We ran r2SCAN+D3(BJ) on tetragonal AlGaTe₅ (I4̄) and found that its average volume per atom is 31 Å^3/atom. We ran DFT (PBEsol) on the tetragonal WFe₅Al₄ (101) surface (P4/mmm) (slab thickness = 11.3 Å) and found that its near-Fermi-level density of states (DOS, window half-width ≈ 0.2 eV) is 0.847 states/eV per atom, its spin polarization ratio near the Fermi energy is -30.28 % and its maximum site-projected spin moment is 2.664 μ_B. When a gallium substitutional on boron (Ga(B)) in tetragonal Fe₂B (I4/mcm) (Ga doping level: 25%) is calculated with r2SCAN meta-GGA, the near-Fermi-level density of states (DOS, window half-width ≈ 0.4 eV) is 0.464 states/eV per atom, the spin polarization ratio near the Fermi energy is -45.43 %, the total magnetic moment per cell is 18.76 μ_B and the maximum site-projected spin moment is 2.500 μ_B. We ran DFT (PBEsol) on orthorhombic Ca₆Zn₅Sn (Immm) and found that its average volume per atom is 24 Å^3/atom. We ran BLYP on the (010) surface of Pb2SnS3 (Pmmn) (12.4 Å film) and found that its ionization potential (IP) is 4.1 eV. When the neutral bismuth vacancy (V(Bi)) (site 1 of 2) in rhombohedral MnBi₂GeS₆ (R3) (30-atom simulation cell) is calculated with HISS (remark: not the ground state; doubtful: the moment doesn't fit the electron count, so bands are partly filled on this k-mesh), the calculated ε(lowest unoccupied) − ε(highest occupied) is 0.000 eV, the total magnetic moment per cell is 11.5 μ_B and the maximum site-projected spin moment is 4.489 μ_B. When the tetragonal Mg₅Rh₄Pd (110) surface (P4/mmm) (slab thickness = 4.4 Å) is calculated with PET-OMAD-S (machine-learned potential), the surface formation energy is 1.5 J/m2. We ran SCC-DFTB (tight binding) on the (311) surface of Ag (Fm-3m) (12.2 Å film) and found that its near-Fermi-level density of states (DOS, window half-width ≈ 0.2 eV) is 0.315 states/eV per atom. When an arsenic substitutional on silicon (As(Si)) in rhombohedral ZrCoSiGe (R3m) (As doping level: 25%) is calculated with HSE06 hybrid DFT, the near-Fermi-level density of states (DOS, window half-width ≈ 0.4 eV) is 0.349 states/eV per atom. We ran r2SCAN meta-GGA on the tetragonal Mg₂CdZnO₄ (100) surface (I4̄2m) (slab thickness = 11.8 Å) and found that its electron affinity (EA) is 5.9 eV. We ran HSE06 hybrid DFT on the neutral carbon vacancy (V(C)) in trigonal WMoC (P3̄m1) (24-atom simulation cell) and found that its near-Fermi-level density of states (DOS, window half-width ≈ 0.4 eV) is 0.371 states/eV per atom. We ran r2SCAN+SOC on the neutral antimony vacancy (V(Sb)) (4-fold site) in tetragonal Ba₂Pd₄GaSb₃ (P4̄m2) (30-atom cell, chemical potentials of the pure elements) (remark: doubtful: it includes the strain energy of another functional's geometry) and found that its formation energy is 2.3 eV. When a neutral carbon self-interstitial (Cᵢ) in orthorhombic TiVCSi (Pmm2) (32-atom cell, chemical potentials of the pure elements) is calculated with HSE06 hybrid DFT (remark: doubtful: it includes the strain energy of another functional's geometry), the formation energy is 0.3 eV. When rhombohedral Li₂PdTeO₆ (R3) is calculated with r2SCAN meta-GGA, the unit-cell edge length a is 5.127 Å and the cell length c is 14.28 Å. When rhombohedral Ir₄Bi₃AsS₄ (R3) is calculated with HSE06 hybrid DFT, the crystal density is 11.89 g/cm³, the average nearest-neighbor distance is 2.449 Å, the unit-cell edge length a is 8.516 Å, the cell length c is 10.66 Å, the average nearest-neighbor distance around Bi (CN = 4) is 2.629 Å and the average nearest-neighbor distance around As (CN = 4) is 2.478 Å. When the neutral indium vacancy (V(In)) in tetragonal Ca₄Au₅In (P4/mmm) (40-atom simulation cell) is calculated with r2SCAN meta-GGA, the near-Fermi-level density of states (DOS, window half-width ≈ 0.4 eV) is 0.513 states/eV per atom. When the monoclinic Ti₂Pd₅ (001) surface (C2/c) (slab thickness = 3.5 Å) is calculated with r2SCAN meta-GGA, the surface formation energy is 1.9 J/m2. When neutral boron at an interstitial site (Bᵢ) in rhombohedral Sn₂Te₃ (R3̄m) (35-atom simulation cell) is calculated with HSE06 hybrid DFT, the near-Fermi-level density of states (DOS, window half-width ≈ 0.4 eV) is 0.398 states/eV per atom. When the neutral selenium vacancy (V(Se)) in trigonal ZrPtSe₂Te₂ (P3̄m1) (24-atom simulation cell) is calculated with rVV10, the near-Fermi-level density of states (DOS, window half-width ≈ 0.4 eV) is 0.469 states/eV per atom. We ran r2SCAN meta-GGA on tetragonal Nb₂CrMn (P4/mmm) and found that its unit-cell edge length a is 4.340 Å and its cell length c is 3.066 Å. We ran DFT (PBEsol) on the neutral antimony vacancy (V(Sb)) (site 2 of 7) in monoclinic Ga₆AlSb₇ (Cm) (42-atom cell, chemical potentials of the pure elements) (remark: doubtful) and found that its formation energy is 2.6 eV. When tetragonal AlInO₂ (I4mm) is calculated with r2SCAN meta-GGA, the B0 is 116 GPa. When the hexagonal Zn₄Al₃ (0001) surface (P6₃/m) (slab thickness = 9.2 Å) is calculated with DFT (PBEsol), the E_vac − EF is 4.0 eV. When rhombohedral Mg₂ScBiO₆ (R3) is calculated with HSE06 hybrid DFT, the calculated ε(lowest unoccupied) − ε(highest occupied) is 3.555 eV. When the (10-10) surface of Y4AuCu2Zn (R-3m) (5.7 Å film) is calculated with BLYP, the E_vac − EF is 2.1 eV. We ran r2SCAN meta-GGA on tetragonal WCo₈ (I4/mmm) and found that its near-Fermi-level density of states (DOS, window half-width ≈ 0.2 eV) is 1.083 states/eV per atom, its spin polarization ratio near the Fermi energy is -57.51 % and its maximum site-projected spin moment is 1.605 μ_B. We ran mBEEF on Ca2RhPt3Si4 (C222) and found that its near-Fermi-level density of states (DOS, window half-width ≈ 0.4 eV) is 0.370 states/eV per atom. We ran WC on a bismuth substitutional on antimony (Bi(Sb)) in trigonal SrBeSbH (P3m1) (on 1 of 9 sublattice sites) and found that its calculated max. energy gap near EF is 1.410 eV and its calculated ε(lowest unoccupied) − ε(highest occupied) is 1.410 eV. We ran vdW-DF-cx on rhombohedral SrIn₂P₂ (R3̄m) and found that its calculated ε(lowest unoccupied) − ε(highest occupied) is 0.148 eV. We ran r2SCAN meta-GGA on Er3GaO (Pm-3m) and found that its average volume per atom is 20 Å^3/atom. We ran r2SCAN meta-GGA on the orthorhombic Ca₂MgSbBi (100) surface (Cmc2₁) (slab thickness = 9.4 Å) and found that its electron affinity (EA) is 3.2 eV. When the (11-20) surface of K3Na3Bi2 (P3m1) (14.1 Å film) is calculated with DFT (PBEsol), the electron affinity (EA) is 2.7 eV.